DFT results

Cl₂ on bare h-La₂O₃(0001), associative (non-dissociative) adsorption at 0.83 nm⁻²
functional: r²SCAN+rVV10
remark: partly dissociated, with a bond stretched by over 18%
shortest adsorbate–surface Cl–La distance: 2.91 angstrom
shortest adsorbate–surface Cl–O distance: 1.83 angstrom
largest change in Cl-Cl bond length on adsorption: 0.523 angstrom

Na-for-Zr substitution in amorphous Ni₅₀Zr₅₀, mean of the per-site values
functional: RPBE on r²SCAN geometries
remark: not checked against measurements; a learned potential made the glass; only 2 sites gave a value
substitutional defect formation energy (bulk Na and bulk Zr reservoirs): 1.90 eV